Calculated properties

Ti2Nb3WN6 (space group P3m1) / rev-vdW-DF2 (remark: doubtful: it includes the strain energy of another functional's geometry) / formation energy -1.25 eV per atom
potassium lanthanum tin oxide (KLaSn<sub>2</sub>O<sub>6</sub>) (space group Amm2) / r²SCAN (remark: doubtful) / hole mass (harmonic mean over directions) 2.012 m_e
GePd<sub>2</sub>Si (space group P2<sub>1</sub>) / PBE / shortest distance from Pd to its first shell of neighbours 2.447 Å
tungsten molybdenum oxide (WMoO<sub>6</sub>) (space group P4cc), biaxial ε<sub>∥</sub> = +0.5%, (001) plane / PBEsol / energy relative to the unstrained cell 0.010 meV/atom / mean in-plane stress, positive in tension 0.713 GPa
magnesium cadmium zinc telluride (Mg<sub>2</sub>Cd<sub>3</sub>ZnTe<sub>6</sub>) (space group C222), -0.5% strain applied along the [100] axis / PET-OMAD-S (machine-learned potential) / energy relative to the unstrained cell 0.063 meV/atom / uniaxial stress, positive in tension -0.121 GPa
silver scandium selenide (AgScSe<sub>2</sub>) (space group P4/mmm) / PET-OMat-S (machine-learned potential) / formation energy -0.95 eV per atom
silver indium ditelluride (AgInTe<sub>2</sub>) (space group R3m) / AM05 / density of states within about 0.2 eV of the Fermi level 0.196 states/eV per atom
cobalt zirconium silicide (Co<sub>2</sub>ZrSi<sub>2</sub>) (space group I4/mmm) / r²SCAN / volume 13.4 Å³ per atom
intermetallic Fe<sub>9</sub>PtPdNi (space group Amm2), biaxial ε<sub>∥</sub> = -3%, (100) plane / PBEsol (remark: doubtful) / energy relative to the unstrained cell 8.961 meV/atom
intermetallic LiNi<sub>3</sub>Cu<sub>3</sub>Ga (space group Amm2) / AM05 / volume 11.2 Å³ per atom
CdI2-type vanadium(IV) telluride / PBE (remark: doubtful: it includes the strain energy of another functional's geometry) / formation energy -0.29 eV per atom
MoRu (space group P-6m2), at 2.5 GPa / rSCAN / theoretical band gap 0.00 eV; vs experiment: Mo0.5Ru0.5 (alloy) at ambient pressure: band gap = 0 eV (a metal, no gap)